Task: estimate the rev-vdW-DF2 result for an ordered monolayer of the phosphonic acid C6H7O3P (R-PO(OH)2 → RPO3H* + ½ H2, R = phenyl) on bare TiC(100) (3.06 molecules per nm², 2 per cell).
Answer: mean number of bonds to the surface 2 per molecule and mean bond length from the molecule's O to the surface's Ti 2.06 Å

Q: What does rev-vdW-DF2 give for an ordered monolayer of the phosphonic acid C12H11O3P (R-PO(OH)2 → RPO3H* + ½ H2, R = biphenyl-4-yl) on bare Al(111) (3.63 molecules per nm², 1 per cell)?
A: The mean number of bonds to the surface is 2 per molecule and the mean bond length from the molecule's O to the surface's Al is 1.93 Å.